DFT results

- CsSnH (P21/m): DFT-PBEsol transverse wave speed cT in a polycrystalline solid 1.160 km/s, Debye temperature from elastic wave velocities 121.0 K
- YGa (Cmcm, orthorhombic): DFT-PBEsol transverse wave speed cT in a polycrystalline solid 2.828 km/s, Debye temperature from elastic wave velocities 327.8 K
- SrBaO₄ (C2/m, monoclinic): DFT-r2SCAN transverse wave speed cT in a polycrystalline solid 2.882 km/s, Debye temperature from elastic wave velocities 384.7 K
- NaLa₂TlSe₃S (P1, triclinic): PET-MAD-S 1.6 (machine-learned potential) transverse wave speed cT in a polycrystalline solid 1.893 km/s, Debye temperature from elastic wave velocities 202.0 K
- Ta₂Co₉Ni (P4/mmm, tetragonal): DFT-r2SCAN transverse wave speed cT in a polycrystalline solid 3.038 km/s, Debye temperature from elastic wave velocities 446.6 K
- CdFe₂O₄ (Imma, orthorhombic), constrained to the MgFe₂O₄ lattice: DFT-HSE06 transverse wave speed cT in a polycrystalline solid 3.034 km/s, Debye temperature from elastic wave velocities 467.8 K
- Ag₂Ga₂SSe₃ (P1, triclinic), P1-ordered, unlike-pair fraction 58%: PET-OMat-S (machine-learned potential) transverse wave speed cT in a polycrystalline solid 1.741 km/s, Debye temperature from elastic wave velocities 199.1 K
- YCuTe₂ (C2/m, monoclinic): DFT-HSE06 transverse wave speed cT in a polycrystalline solid 1.868 km/s, Debye temperature from elastic wave velocities 203.7 K
- BaMnOsO₆ (P3̄1m, trigonal): PET-OMat-S (machine-learned potential) transverse wave speed cT in a polycrystalline solid 1.977 km/s, Debye temperature from elastic wave velocities 265.7 K
- BaVAsO₆ (P3̄1m, trigonal): PET-MAD-S 1.6+D3(BJ) (machine-learned potential) transverse wave speed cT in a polycrystalline solid 3.019 km/s, Debye temperature from elastic wave velocities 422.9 K
- In₂Al₄As₃P₃ (P3m1, trigonal): DFT-r2SCAN transverse wave speed cT in a polycrystalline solid 3.265 km/s, Debye temperature from elastic wave velocities 378.4 K
- MgZr6Al (Amm2): EAM (force field) transverse wave speed cT in a polycrystalline solid 2.209 km/s, Debye temperature from elastic wave velocities 262.8 K
- Al5N3As2 (C2): DFT-PBEsol transverse wave speed cT in a polycrystalline solid 4.178 km/s, Debye temperature from elastic wave velocities 571.2 K
- BeCu₂SiS₄ (Aem2, orthorhombic): PET-OMAD-S (machine-learned potential) transverse wave speed cT in a polycrystalline solid 3.357 km/s, Debye temperature from elastic wave velocities 440.7 K
- Fe₂AlGe (I4/mmm, tetragonal): PET-OMat-S (machine-learned potential) transverse wave speed cT in a polycrystalline solid 3.531 km/s, Debye temperature from elastic wave velocities 514.7 K
- Rb₂LaLuTe₄ (P2/m, monoclinic): DFT-r2SCAN transverse wave speed cT in a polycrystalline solid 1.786 km/s, Debye temperature from elastic wave velocities 174.2 K
- BaYMn₂O₆ (P4/mmm, tetragonal): DFT-PBEsol transverse wave speed cT in a polycrystalline solid 3.987 km/s, Debye temperature from elastic wave velocities 590.0 K
- K₃Ag₂AuAs₂ (P2₁/m, monoclinic): PET-OMat-S (machine-learned potential) transverse wave speed cT in a polycrystalline solid 1.323 km/s, Debye temperature from elastic wave velocities 143.7 K
- CuHg₂GaS₄ (Aem2, orthorhombic): SevenNet-l3i5 (machine-learned potential) transverse wave speed cT in a polycrystalline solid 1.785 km/s, Debye temperature from elastic wave velocities 211.0 K
- Pd3Zn (Cmmm): DFT-PBEsol transverse wave speed cT in a polycrystalline solid 2.289 km/s, Debye temperature from elastic wave velocities 316.7 K
- Pb₃SnCd₂Te₆ (P3̄m1, trigonal), P3̄m1-ordered, unlike-pair fraction 17%: MACE-MPA-0 (machine-learned potential) transverse wave speed cT in a polycrystalline solid 1.413 km/s, Debye temperature from elastic wave velocities 147.8 K
- ZrRuCoGa (P-42m): MACE-MPA-0 (machine-learned potential) transverse wave speed cT in a polycrystalline solid 3.104 km/s, Debye temperature from elastic wave velocities 420.0 K
- CaPbMo2O8 (I-4): DFT-PBEsol transverse wave speed cT in a polycrystalline solid 2.330 km/s, Debye temperature from elastic wave velocities 324.2 K
- CoRuAl (P3m1, trigonal): DFT-PBEsol transverse wave speed cT in a polycrystalline solid 3.537 km/s, Debye temperature from elastic wave velocities 500.0 K